We ran hybrid DFT (HSE06) on a V_O–N pair near the amorphous Al2O3/β-Ga2O3(-201) heterointerface (1.1 Å into the a-Al2O3 from interface 1) (remark: one site in one model) and found that its net spin moment (charge state +2) is 1 μB, its length of the N atom's shortest bond, to O (charge state +2) is 1.340 Å, its intrinsic atomic orbital (IAO) charge of the N atom (charge state +2) is -0.37 e and its largest Hirshfeld spin of one atom, on N (charge state +2) is 0.57 μB.